Computed values

GGA-PBEsol run on Cr2Ge4SeTe5 (C2/m) finished: mass density = 6.550 g/cc, mean nearest-neighbor separation = 2.799 Å, a = 13.45 Å, b lattice parameter = 4.060 Å, c-axis length = 11.44 Å, β (conventional cell) = 115.5 deg
r²SCAN run on Ba2IrRhNb2F2 (P-4m2) finished: mass density = 6.570 g/cc, mean nearest-neighbor separation = 2.602 Å, a = 4.850 Å, c-axis length = 8.528 Å, average nearest-neighbor distance at the 4-coordinate Nb site = 2.479 Å
GGA-PBEsol run on MnAuF6 (R-3) finished: mass density = 5.848 g/cc, mean nearest-neighbor separation = 1.874 Å, a = 5.055 Å, c-axis length = 14.09 Å, average nearest-neighbor distance at the 6-coordinate Mn site = 1.826 Å
HSE06 run on BaCaSnAs2 (Cmc21) finished: mass density = 4.870 g/cc, mean nearest-neighbor separation = 2.889 Å, a = 4.121 Å, b lattice parameter = 17.89 Å, c-axis length = 8.248 Å, average nearest-neighbor distance at the 4-coordinate Sn site = 2.976 Å
r²SCAN run on Cu4PbCdO6 (No. 25) finished: mass density = 7.177 g/cc, mean nearest-neighbor separation = 1.960 Å, a = 3.977 Å, b lattice parameter = 10.47 Å, c-axis length = 3.721 Å, average nearest-neighbor distance at the 6-coordinate Pb site = 2.597 Å
GGA-PBEsol run on GaAl2Fe9 (No. 12), ordered variant in C2/m finished: mass density = 7.633 g/cc, mean nearest-neighbor separation = 2.447 Å, a = 6.932 Å, b lattice parameter = 12.02 Å, c-axis length = 6.933 Å, β (conventional cell) = 109.4 deg
r²SCAN run on ZnPbTe2 (No. 123) finished: mass density = 7.391 g/cc, mean nearest-neighbor separation = 3.075 Å, a = 4.391 Å, c-axis length = 6.150 Å, average nearest-neighbor distance at the 6-coordinate Te site = 3.095 Å
r²SCAN run on P2O5 (C2/c) finished: mass density = 3.277 g/cc, mean nearest-neighbor separation = 1.584 Å, a = 11.76 Å, b lattice parameter = 5.325 Å, c-axis length = 5.056 Å, β (conventional cell) = 114.7 deg; vs expt.: P2O5 (phase not stated): density = 2300 kg/m³ (298 K)
r²SCAN run on Cu3PdSr4 (No. 25) finished: mass density = 4.780 g/cc, mean nearest-neighbor separation = 2.849 Å, a = 4.395 Å, b lattice parameter = 4.417 Å, c-axis length = 11.59 Å, average nearest-neighbor distance at the 2-coordinate Pd site = 2.614 Å
r²SCAN run on Sr2HgPBi (No. 11) finished: mass density = 6.196 g/cc, mean nearest-neighbor separation = 2.762 Å, a = 7.970 Å, b lattice parameter = 4.590 Å, c-axis length = 9.419 Å, β (conventional cell) = 106.7 deg
r²SCAN run on AlB4As5 (Imm2) finished: mass density = 4.807 g/cc, mean nearest-neighbor separation = 2.116 Å, a = 3.488 Å, b lattice parameter = 17.66 Å, c-axis length = 4.988 Å, mean distance between the As site and its first-shell neighbors = 2.107 Å
r²SCAN run on CoCuNb (No. 194) finished: mass density = 9.041 g/cc, mean nearest-neighbor separation = 2.461 Å, a = 4.308 Å, c-axis length = 4.923 Å, average nearest-neighbor distance at the 14-coordinate Cu site = 2.730 Å
HSE06 run on Hf2In2O7 (No. 12) finished: mass density = 6.984 g/cc, mean nearest-neighbor separation = 1.988 Å, a = 6.752 Å, b lattice parameter = 9.107 Å, c-axis length = 5.492 Å, β (conventional cell) = 100.3 deg
r²SCAN run on MnLaP2 (No. 166) finished: mass density = 5.178 g/cc, mean nearest-neighbor separation = 2.667 Å, a = 3.974 Å, c-axis length = 17.99 Å, average nearest-neighbor distance at the 6-coordinate Mn site = 2.581 Å
HSE06 run on ScAgF4 (No. 123) finished: mass density = 4.895 g/cc, mean nearest-neighbor separation = 2.225 Å, a = 3.609 Å, c-axis length = 5.959 Å, average nearest-neighbor distance at the 8-coordinate Sc site = 2.161 Å
HSE06+D3 run on C24H14N2O2Se2 (No. 14) finished: mass density = 1.833 g/cc, mean nearest-neighbor separation = 1.191 Å, a = 6.632 Å, b lattice parameter = 4.747 Å, c-axis length = 29.97 Å, β (conventional cell) = 92.03 deg
r²SCAN run on GaKCs2F6 (No. 225) finished: mass density = 4.484 g/cc, mean nearest-neighbor separation = 2.235 Å, a = 8.979 Å, average nearest-neighbor distance at the 6-coordinate Ga site = 1.913 Å
r²SCAN run on Y3As2 (No. 166) finished: mass density = 4.938 g/cc, mean nearest-neighbor separation = 2.844 Å, a = 4.061 Å, c-axis length = 29.43 Å, average nearest-neighbor distance at the 6-coordinate As site = 2.865 Å
r²SCAN run on MoHf7 (No. 123) finished: mass density = 13.01 g/cc, mean nearest-neighbor separation = 3.017 Å, a = 3.282 Å, c-axis length = 15.95 Å, mean distance between the Hf site and its first-shell neighbors = 3.158 Å
GGA-PBEsol run on Cu5Ag2Al (No. 12) finished: mass density = 8.888 g/cc, mean nearest-neighbor separation = 2.615 Å, a = 8.322 Å, b lattice parameter = 3.783 Å, c-axis length = 7.432 Å, β (conventional cell) = 116.5 deg
GGA-PBEsol run on MgNi7 (No. 225) finished: mass density = 8.290 g/cc, mean nearest-neighbor separation = 2.488 Å, a = 7.038 Å, average nearest-neighbor distance at the 12-coordinate Mg site = 2.488 Å
r²SCAN run on SnTe3 (P4/nmm) finished: mass density = 6.462 g/cc, mean nearest-neighbor separation = 3.096 Å, a = 4.429 Å, c-axis length = 13.14 Å, average nearest-neighbor distance at the 6-coordinate Sn site = 3.133 Å
GGA-PBEsol run on Fe5Hf (No. 216), (001) plane strained biaxially by -2% finished: mass density = 10.39 g/cc, mean nearest-neighbor separation = 2.438 Å, shortest Hf nearest-neighbour distance = 2.733 Å, distance from hafnium to the furthest atom in its first coordination sphere = 2.876 Å, strain along the (001) plane normal = 1.874 %
r²SCAN run on Co3Ir3Ta2 (No. 187) finished: mass density = 17.10 g/cc, mean nearest-neighbor separation = 2.631 Å, a = 5.412 Å, c-axis length = 4.271 Å, average nearest-neighbor distance at the 12-coordinate Ta site = 2.689 Å